DFT results

Na2AcYS4 (space group #10), Cl-for-S substitution (next to 2 Ac, 3 Na and 1 Y), 1-in-16 replacement by r2SCAN meta-GGA => theoretical widest gap near the Fermi level 2.801 eV, theoretical gap between filled and empty levels 0.000 eV
Mg3IrGa3Ge2 (space group P31m), Sn substituting for Ge, 1 in 6 by MACE-MPA-0 (machine-learned potential) => substitution energy 0.4 eV
ordered In3Se1.5S2.5 (space group #160), N-for-S substitution (site 1 of 3), 1-in-10 replacement by r2SCAN+D4+SOC => density of states within about 0.4 eV of the Fermi level 0.144 states/eV per atom
Ni3ZnC (space group #221) by r2SCAN+rVV10 => density of states within about 0.4 eV of the Fermi level 0.677 states/eV per atom